{"formula": "InP", "case": "Mn_In, charge -1, spin 5/2, about Td symmetry, nucleus: P with 1 Mn at 2.48 Å and 3 In at 2.54 Å, 2.48 Å from the atom with the most spin, mean of 4 alike", "xc": "HSE", "remark": "the isotropic part lacks core polarization", "principal ³¹P hyperfine value (smallest in size) [MHz]": 4.97, "principal ³¹P hyperfine value (middle in size) [MHz]": 4.97, "principal ³¹P hyperfine value (largest in size) [MHz]": 5.22}